Computed values

When the Hf-Bi compound HfBi in Cmcm is calculated with derived from the RPA on formation and cohesion (on r2SCAN's orbitals), the compound E_f per Bi atom (RPA) is -0.55 eV.